Computed values

Ti2SnO6 (#162), (10-10) slab, t_film = 13.0 Å | GGA-PBEsol | IP 6.5 eV
NiAgAl2 (#123), (110) slab, t_film = 8.2 Å | TM (remark: doubtful) | electronic density of states near the Fermi level (within about 0.2 eV) 0.458 states/eV per atom
Ca5PdAg4 (P4/mmm) | r²SCAN+D3(BJ) (remark: doubtful: it includes the strain energy of another functional's geometry) | ΔEf -0.4 eV atom⁻¹
ZnSe (#166) | HSE06+D3 | hole eff. mass (directional harmonic avg.) 0.453 m0 [experiment: ZnSe (F-43m): hole mass 0.6 m_e (density-of-states)]
Cr3NbTi2N6 (P3m1) | SOGGA | electronic density of states near the Fermi level (within about 0.4 eV) 0.518 states/eV per atom | spin polarization near the Fermi level 26.95 % | maximum spin magnetic moment on a single atom 2.479 Bohr magnetons
Zr6MoAg (#12), Mo-site W (W_Mo), on 1 of 4 sublattice sites | r²SCAN+SOC (remark: doubtful: it includes the strain energy of another functional's geometry) | ΔE_sub 0.5 eV
Ba6Au3Cu9Zn2As10 (#1), intermediate pair | r²SCAN | electronic density of states near the Fermi level (within about 0.4 eV) 0.262 states/eV per atom
Mg2ZnO3 (#40), (010) slab, t_film = 7.9 Å | HSE | surface energy 0.8 J m-2
KHS (#160), (11-20) slab, t_film = 12.3 Å | HSE | E_vac − E_CBM 1.4 eV
Sr3HfV2O9 (#164), neutral O vacancy (Vac_O) (next to 2 V), 30-atom simulation cell | HISS | net spin magnetization integrated over the cell 6 Bohr magnetons | maximum spin magnetic moment on a single atom 1.526 Bohr magnetons
MgAuF5 (#2), neutral F vacancy (V_F) (site 2 of 3), relative to the pure elements, supercell of 28 atoms | HSE (remark: doubtful: it includes the strain energy of another functional's geometry) | E_f 2.8 eV
ScAg8 (#139) | r²SCAN | volume 18 A^3/atom